With PBEsol, we obtain for La segregated at the Σ5 (210)[001] symmetric tilt grain boundary in bcc Mo (areal solute density 1/0.89 nm⁻²) (remark: the same calculation in r2SCAN missed its lab check) a segregation energy from a substitutional site in bulk Mo (negative if bound) (most stable site) of -1.87 eV.